Calculated properties

## tetragonal Tl2MgF4 (space group I4/mmm, no. 139)
r²SCAN results
density: 7.40 g/cm³
energy above competing phases: -9 meV/atom
cohesive energy: 4.08 eV/atom